Computed values

DFT (LDA) predicts that NaSSeTi (space group Pmm2) ((001) in-plane biaxial strain of +3%, no out-of-plane cell relaxation) has a net magnetization of 0.24 μB per atom.

DFT-PBE predicts that AlCoCu (space group F-43m) (under biaxial strain of +1.5% in the (111) plane) has a net magnetization of 0.24 μB per atom.

DFT (r2SCAN) gives CrGaO3 (space group R3c) a net magnetization of 0.60 μB per atom.

DFT (r2SCAN) gives LiFeZr2O6 (space group Pmm2) (at 8 GPa) a net magnetization of 0.50 μB per atom.

DFT-PBE gives Ag3Co3Fe2 (space group P4mm) a net magnetization of 1.33 μB per atom.

DFT (LDA) predicts that Te3V2 (space group R-3) (at the lattice parameters of Cr2Te3) has a net magnetization of 0.67 μB per atom.

DFT-PBE gives CuMn2S4Sc (space group P4/mmm) (at a pressure of 8 GPa) a net magnetization of 0.27 μB per atom.

revPBE gives ClCoNiP (space group P3m1) a net magnetization of 0.49 μB per atom.